Computed values

Calculations on dolomite-type SrSn(BO3)2 with DFT-r2SCAN yield a minimum Grüneisen parameter of zone-center modes above 50 cm⁻¹ of -0.19, a Grüneisen constant of the highest-wavenumber vibration at the Brillouin zone centre of 0.52, a pressure derivative of the highest zone-centre vibrational frequency of 5.86 cm⁻¹ per GPa, a frequency of the highest optical mode at q = 0 neglecting LO–TO splitting of 1241 cm⁻¹, a ∂ω/∂P (highest-energy Raman-active phonon) of 6.17 cm⁻¹ per GPa and a hydrostatic bulk modulus of 110 GPa.